Calculated properties

Li3CuCl4 (No. 215) / DFT-r2SCAN / magnetic moment 0.0 μB per atom
GdMoN2S (No. 63) / DFT-PBE / bulk modulus 120 GPa